reaction Ir(MeCp)(cod)* → Ir(MeCp)* + cod* on Ir(211) precovered with 5.5 H per nm², 1.82 nm² cell, cod: 1,5-cyclooctadiene by RPBE//rev-vdW-DF2 (remark: an adsorbate's ring lies on the surface, and has nearly left its metal; the barrier may be far too high, as the path may not begin at the reactant's lowest pose; a lower path may have been missed; the reactant is unbound in this method, so this means little) -> activation barrier relative to the adsorbed reactant 1.15 eV
amorphous-phase Ga2O3, Ga atom (bonded to 4 O at 1.82 to 1.87 Å), melt-quench model no. 7, without defects by r²SCAN with semicore states (remark: such values missed their lab check; a learned potential made the glass) -> quadrupole interaction constant C_Q of the ⁷¹Ga nucleus -15.7 MHz
AlN, Tc-for-Al substitution, total magnetic moment 5 μB for q = -1 and 4 μB for q = -2 by DFT (r2SCAN) (remark: this method missed its lab check) -> (-/2-) thermodynamic transition level above the valence band edge 4.57 eV, (-/2-) thermodynamic transition level below the conduction band edge 0.33 eV
polar orthorhombic (Pca2_1) Hf0.5Zr0.5O2, Ca on 3.12% of cation sites, compensating O vacancies on 1.56% of O sites, uncompensated O vacancies on 1.56% of O sites, 0 GPa, Zr16Hf15CaO62 quasirandom supercell, single configuration by DFT-LDA (remark: not checked against measurements) -> mean static dielectric constant at fixed strain 23.6, one third of the trace of the optical dielectric tensor 5.49, static dielectric constant along the long a axis at fixed strain 20.7, static dielectric tensor component ε22 at constant strain 25.3, εcc(0) at fixed strain, c being the polar axis 24.9
α-Al2O3 (R-3c, no. 167), Se-for-O substitution, charge +1, spin 1/2, about C2 symmetry, nucleus: Al with 6 O at 1.85 to 2.04 Å, 4.74 Å from the atom with the most spin, mean of 2 alike by PBEsol on HSE06 geometries (remark: this charge is never the stable one; the isotropic part lacks core polarization) -> isotropic ²⁷Al HFCC 7.12 MHz, b(²⁷Al) = (A∥ − A_iso)/2 1.34 MHz
ScF3(100) (5-fold-coordinated site), ligand transfer F* + Ga(CH3)3 → CH3* + GaF(CH3)2, which hands CH3 to a top Sc atom (originally bonded to 5 F), periodic surface cell, 1.62 nm² in area by ωB97M-V//r²SCAN+rVV10 (remark: r2SCAN+rVV10 missed its lab check on barriers; a lower path may exist) -> E(TS) − E(adsorbed state) 1.11 eV, transition-state energy relative to the separated reactants -0.26 eV, ETS − E_products(ads) 0.19 eV, overall barrier including desorption (largest rise from any state to a later one) 2.79 eV
single interstitial Ir atom in a-Ta2O5, defect charge -1, EF at mid-gap, mean over cells (lowest-energy site in each) by HSE06 on r²SCAN geometries (remark: not checked against measurements; a learned potential made the glass) -> incorporation energy relative to an isolated Ir atom -2.26 eV
SiO2(101) (α-cristobalite, 4.9 single silanols/nm²), band of the Si-O stretch of OH bonded to Si (mixed with the motion of the slab's own bonds; the higher in wavenumber of 2 such; one mode per cell) at the reacting site before the step Al-O-H* + HfCl4 → Al-O-HfCl3* + HCl (earlier: AlMe3 monomer binds at O-H and loses Me as CH4, then H2O replaces the grafted group's Me with OH, releasing CH4 (twice)), computational cell 1.6 nm² in area by DFT (PBEsol) (remark: such values missed their lab check in r2SCAN+rVV10) -> harmonic vibrational wavenumber ν̃ 972 cm⁻¹
SiHF3(ads) → SiHF2(ads) + F(ads) on HfSi(210) (Si termination, b < c < a setting) by RPBE//rev-vdW-DF2 -> activation barrier relative to the adsorbed reactant 0.30 eV, transition-state energy referenced to the vapor-phase reactant -0.02 eV
an O vacancy holding one H in amorphous In-Al-Zn oxide (In:Al:Zn = 3:1:2) by DFT (r2SCAN) (remark: a learned potential made the glass; not checked against measurements; the RPA puts such levels lower in energy; some of its traps are shallow in r2SCAN, and may ionise in a larger cell; at some sites another trap is over 1 eV lower) -> σ of ε(+1/-1) over sites 0.16 eV, σ of ε(+1/-1) over sites, after any downhill hop at each charge 0.20 eV
(10-15)/[1-210] symmetric tilt GB in hcp Ru, 0 K tensile test along the GB normal without lateral cell relaxation, 450 eV cutoff, 60-site bicrystal with a minimum width of 2.7 Å and a boundary every 12 Å by DFT (PBEsol) (remark: not checked against measurements; usually a few % past an instability) -> theoretical tensile strength (peak normal stress) 31.3 GPa
aqueous conversion of [TiF2(OH)3(H2O)]²⁻ (octahedral, doublet) to [TiF2(OH)3]²⁻ (trigonal bipyramidal, doublet), water gained or lost referenced to the liquid by LC-ωPBE-D3(BJ)/SMD//B3LYP-D4 with no outer waters (remark: not checked against measurements) -> ΔG° at 25 °C -20.9 kJ/mol
TiAl3 (I4/mmm, no. 139), D0₂₂, uniaxial tension along [001], other stresses relaxed by DFT (r2SCAN) -> separation of the titanium–aluminum neighbours most extended by the load at 0% applied tensile strain 2.869 angstrom, separation of the titanium–aluminum neighbours most extended by the load at 1% applied tensile strain 2.883 angstrom, separation of the titanium–aluminum neighbours most extended by the load at 2.5% applied tensile strain 2.904 angstrom, separation of the titanium–aluminum neighbours most extended by the load at 5% applied tensile strain 2.942 angstrom, separation of the titanium–aluminum neighbours most extended by the load at 7.5% applied tensile strain 2.980 angstrom, separation of the titanium–aluminum neighbours most extended by the load at 10% applied tensile strain 3.020 angstrom
clean ZrN(100) surface with an adsorbed Zn_3 cluster, lowest-energy structure lying parallel to the surface by r²SCAN+rVV10 -> shortest intracluster Zn–Zn distance 2.45 angstrom, shortest bond length to surface N 2.17 angstrom, total Bader charge of the cluster -0.83 e, cluster net spin magnetic moment from Hirshfeld analysis 0.0 μ_B, adhesion energy of the cluster to the support, without cluster relaxation energy (positive = attractive) 3.21 eV
transition-state structure for F diffusing into the Cu(111) slab, most weakly held atom of an adsorbed F layer, 5.9 atoms per nm² (3 per cell), remainder left on the surface, between the shallow (≤ 2.15 Å) and deeper (2.15–4.3 Å) minima, both lowest-energy sites by rev-vdW-DF2 (remark: rough, as the saddle is mainly a motion of other atoms; the saddle leads to a state with a displaced host atom) -> lower of the two F vibrational frequencies perpendicular to the path (host atoms fixed) 203 cm⁻¹, F vib. freq. (fixed host, higher of 2 modes ⊥ to path) 314 cm⁻¹
the reaction HCOOH* → CHOH* + O* on Rh(111) precovered with 1.9 (EtCp) per nm², 1.57 nm² cell by harmonic transition-state theory on r²SCAN+rVV10//rev-vdW-DF2 (remark: the same calculation in rev-vdW-DF2 missed its lab check on clean surfaces' barriers; the slab's lower magnetic state isn't used) -> decadic logarithm of the forward rate coefficient in s⁻¹ at 200 °C 2.5, decadic logarithm of the forward rate coefficient in s⁻¹ at 300 °C 4.2, decadic logarithm of the forward rate coefficient in s⁻¹ at 400 °C 5.5, log10 kb (s⁻¹ per site, unit coverages) at 300 °C 6.6
hydroxylated bixbyite In2O3(111) at a bridging-OH density of 3.4 nm⁻², reaction O-H* + SiH2Cl2 → O-SiH2Cl* + HCl (first ligand exchange), simulation box cross-sectional area: 1.78 nm2 by HSE06-D3(BJ)//r²SCAN+rVV10 (remark: r2SCAN+rVV10 missed its lab check on barriers; a higher saddle may lie on the way; the saddle covers only part of the step) -> E_act (adsorbed reactants → TS) 0.96 eV, transition-state energy relative to the separated reactants -0.88 eV
clean Al(111) surface, Sn atom (in C6H18N3Sn; bonded to 3 N, and to 2 Al of the surface) of reacted Sn(NMe2)4 (split into C6H18N3Sn (on Al) and C2H6N (on Al)), adsorbate coverage of 0.91 per nm² by PBEsol ΔSCF on r²SCAN+rVV10 geometries (remark: not checked against measurements; other products may be lower) -> core-level Sn 3d5/2 binding-energy shift (relative to Sn bonded to 4 N in gaseous Sn(NMe2)4, after adding the adsorbate-free surface's work function) -2.28 eV
chlorinated m-HfO2(-111) with 9.2 Cl/nm², top Hf atom (originally bonded to 4 O and 3 Cl) carrying 2 OiPr (the surface has 2 Cl fewer), periodic surface cell, 1.31 nm² in area by r²SCAN+rVV10 (remark: includes the strain of a crowded layer) -> QTAIM charge of the Hf atom 2.59 e, total net charge on the ligands (Bader) -1.12 e, outward displacement Δz of the hafnium atom 2.53 angstrom, shortest bond distance from the Hf atom to the surface 2.11 angstrom, number of bonds still linking the Hf atom to the surface 3
CaTiO3 perovskite, Ca site shared with 1 La and 1 K per 8 formula units, lowest arrangement found, stress-free, space group R3, pseudocubic axes a ≤ b ≤ c by DFT-LDA (remark: the same calculation in r2SCAN+rVV10 missed its lab check; the perovskite cell's tilts and polarity may come from its cation order; the cell is polar, so this may be a frozen ferroelectric's response) -> soft-mode frequency (E ∥ a) 57 cm⁻¹, soft-mode frequency along the b axis 57 cm⁻¹, frequency of the soft mode polarized along c 57 cm⁻¹, soft-mode fraction of the ionic dielectric tensor component ε_ion,aa 0.57, fractional soft-mode contribution to ε_ion along b 0.57, soft-mode dielectric strength normalised to the sum over all polar phonons (E ∥ c) 0.57
bare tetragonal SrTiO3(001), TiO2-ended, ordered monolayer of the alcohol C12H26O (R-OH → RO* + H*, R = dodecyl, H* on a surface anion), surface density 4.95 molecules per nm², 3 in each cell by rev-vdW-DF2 (remark: this kind of calculation missed its lab check; protons moved, so the layer isn't quite the equation's product) -> monolayer height, measured from the uncoated surface's highest atom to the molecules' highest atom with H omitted 14.8 angstrom
Si on Ga's site in free-standing monolayer GaTe by r²SCAN+rVV10 (remark: a lower bound, as the guest's own compounds aren't counted; not checked against measurements) -> E^f(q = 0) at the Ga-rich limit, Si chemical potential set by bulk Si in the diamond structure 1.94 eV, E^f(q = 0) at the Te-rich limit, Si chemical potential set by bulk Si in the diamond structure 1.22 eV
baddeleyite (ZrO2), F in an interstitial position complexed with a N-for-O substitution, charge -1, spin 1/2, on the O site with 3 Zr at a mean 2.09 Å, about C1 symmetry, nucleus: Zr with 6 O at 2.08 to 2.32 Å, 1 N at 2.12 Å and 1 F at 2.28 Å, 2.12 Å from the atom with the most spin by hybrid DFT (HSE06) (remark: this charge is never the stable one; the isotropic part is numerically unsure by about 3 MHz; the isotropic part lacks core polarization) -> a_iso(⁹¹Zr) -6.08 MHz
amorphous oxide of In and Ga in the atomic ratio 1:5, O atom (bonded to 3 Ga; 3.06 Å from the defect) at an O vacancy (charge +2; the missing O was bonded to 4 Ga; nearest metals Ga at 2.2 Å, Ga at 2.3 Å, Ga at 3.1 Å, Ga at 3.1 Å and Ga at 3.1 Å) by DFT (r2SCAN) (remark: such values missed their lab check; a learned potential made the glass; includes a lasting rearrangement of the glass) -> ¹⁷O QCC (C_Q) 4.26 MHz, EFG tensor asymmetry 0.77